First-principles data

r²SCAN gives the a-La0.6Al0.4O0.91N0.39/4H-SiC insulator-semiconductor interface (remark: a learned potential made the glass) a dielectric film density of 5.13 g/cc and an ε_∞ of the gate dielectric of 4.32. r²SCAN predicts that amorphous Al0.5Y0.5O1.09N0.27 on 4H-SiC (remark: a learned potential made the glass) has a dielectric film density of 4.07 g/cc and an ε_∞ of the gate dielectric of 3.61. r²SCAN gives the a-Si0.7Mg0.3O1.7/GaN insulator-semiconductor interface (remark: a learned potential made the glass) a dielectric film density of 2.37 g/cc and an ε_∞ of the gate dielectric of 2.25. r²SCAN gives amorphous Al0.5La0.5O0.91N0.39 on 4H-SiC (remark: a learned potential made the glass) a dielectric film density of 4.84 g/cc and an ε_∞ of the gate dielectric of 4.09.